compound; functional; remark; harmonic Allen-Feldman heat conductivity at 300 K [W m⁻¹ K⁻¹]; coefficient of thermal diffusivity at 300 K [mm²/s]
a-TiO2–La2O3 (93.6 mol% TiO2, 6.4 mol% La2O3); r2SCAN+rVV10; "a learned potential made the glass; this method failed its lab check; its conductivities tend to be low"; 1.07; 0.417
a-Al0.5Si0.5O0.7N0.7; r2SCAN+rVV10; "a learned potential made the glass; this method failed its lab check; its conductivities tend to be low"; 1.35; 0.615
amorphous Si68P20K12 oxide; r2SCAN+rVV10; "a learned potential made the glass; this method failed its lab check; its conductivities tend to be low"; 0.720; 0.426
amorphous Ge38Sb19S43; r2SCAN+rVV10; "a learned potential made the glass; this method failed its lab check; its conductivities tend to be low"; 0.208; 0.138
a-(SiO2)0.675(La2O3)0.25(TiO2)0.075; r2SCAN+rVV10; "a learned potential made the glass; this method failed its lab check; its conductivities tend to be low"; 0.638; 0.312
a-B26C48N26 (at.%, ρ = 2.574 g/cm³); r2SCAN+rVV10; "a learned potential made the glass; this method failed its lab check; its conductivities tend to be low"; 1.80; 0.876
amorphous Ge47Ga19Se34; r2SCAN+rVV10; "a learned potential made the glass; this method failed its lab check; its conductivities tend to be low"; 0.281; 0.178
a-TiO2–ZrO2 (61 mol% TiO2, 39 mol% ZrO2); r2SCAN+rVV10; "a learned potential made the glass; this method failed its lab check; its conductivities tend to be low"; 1.12; 0.430